PBE predicts that the (0001) A-type La₂O₃ surface (18.6 Å thick) has a surface formation energy of 0.63 J m⁻². PBE predicts that the (110) Cu surface (space group #225) (5.0 Å thick) (remark: doubtful: it includes the strain energy of another functional's geometry) has a surface formation energy of 1.53 J m⁻². In the lab, Cu (Fm-3m) shows a mean surface energy of 1.72 J/m² (solid at melting point).